r2SCAN+U gives Sr₃MgCoO₆ [No. 15] a net spin moment of 0.09 μB/atom. DFT-r2SCAN predicts that La3Mg5Ag2 [P4/mbm] has a mean La Bader volume of 30.1 Å³, a mean Mg Bader volume of 18.3 Å³ and a mean Ag Bader volume of 42.7 Å³. DFT-r2SCAN predicts that LaAgZn₂ [No. 63] has an absorption cross section per particle volume (C_abs/V) for a small sphere immersed in water, 400 to 700 nm of 21 μm²/μm³ and an absorption cross section per particle volume (C_abs/V) for a small sphere immersed in water, 700 to 1350 nm of 5.2 μm²/μm³. r2SCAN+U gives Li₄FeCr₃O₈ [No. 12] a nearest-neighbour bond length d(Cr–O) of 2.00 angstrom, a nearest-neighbour bond length d(Fe–O) of 2.03 angstrom and a nearest-neighbour bond length d(Li–O) of 2.10 angstrom. DFT-r2SCAN predicts that NaBiZn₂F₈ [No. 65] has a nearest-neighbour bond length d(Zn–F) of 1.99 angstrom, a nearest-neighbour bond length d(Bi–F) of 2.25 angstrom and a nearest-neighbour bond length d(Na–F) of 2.25 angstrom. DFT-r2SCAN predicts that Ta2BS [P63/mmc] has a plasma energy of 5.31 eV, a vF,rms of 7.32 ×10⁵ m/s, a ρ·λ of 13.0 ×10⁻¹⁶ Ω m², a smallest principal plasma frequency of 4.50 eV, an ωp,max of 5.67 eV and a resistivity scaling figure of merit ρλ for the best axis of 11.4 ×10⁻¹⁶ Ω m². r2SCAN+rVV10 gives Al₂AmTe₄ [No. 125] a net spin moment of 1.00 μB/atom. DFT-r2SCAN predicts that TiRhIrPt [Pmmm] has an Im ε_inter at ħω = 0.5 eV of 13, an Im ε_inter at ħω = 0.75 eV of 21, an Im ε_inter at ħω = 1 eV of 37, an Im ε_inter at ħω = 1.25 eV of 34, an Im ε_inter at ħω = 1.5 eV of 31 and an Im ε_inter at ħω = 2 eV of 49. r2SCAN+rVV10 shifted to the HSE06 gap predicts that CuInTeS [No. 9] has a calculated absorption onset relative to the band gap of 0.04 eV, an optical absorption edge at 10 μm⁻¹ (direct transitions only) of 2.08 eV, an α_dir(589 nm) of 10 per μm and a limiting efficiency of a 0.5-micrometre-thick solar cell based on the direct absorption spectrum of 31.3 %. DFT-r2SCAN gives Ca₂NbIr₄Ge₃ [No. 115] an unscreened Drude plasma energy of 2.70 eV, a lowest of the three principal unscreened plasma energies of 1.44 eV, a lowest-energy plasmon of 16.01 eV, a total solar absorptance of an opaque surface of 50 %, a T_lum (film thickness 10 nm) of 30 % and an energy width ΔE of the hyperbolic window of 0.00 eV. DFT-HSE06 gives CsK₂Au₃P₂ [No. 166] a calculated direct band gap of 1.66 eV, a calculated Eg^SOC of 1.41 eV and a calculated lowest direct energy gap with spin–orbit effects of 1.41 eV. DFT-r2SCAN gives Sr₂YCu₂AlO₇ [No. 46] a B0 of 127 GPa. DFT-r2SCAN predicts that ScCo₃C [No. 221] has a nearest-neighbour bond length d(Co–C) of 1.92 angstrom and a nearest-neighbour bond length d(Sc–Co) of 2.71 angstrom. DFT-r2SCAN predicts that TaVNi [No. 38] has an average volume per atom of 13.7 Å^3/atom. r2SCAN+rVV10 predicts that Tl₂Pb₃HfSe₆ [No. 12] has a nearest-neighbour bond length d(Hf–Se) of 2.70 angstrom, a nearest-neighbour bond length d(Pb–Se) of 2.91 angstrom and a nearest-neighbour bond length d(Tl–Se) of 3.13 angstrom. r2SCAN+rVV10 predicts that C₃H₂CuN₇ [No. 14] has a H 1s orbital occupancy per atom of 0.5 and a band center ε_1s − E_VBM of occupied H states of -8.59 eV.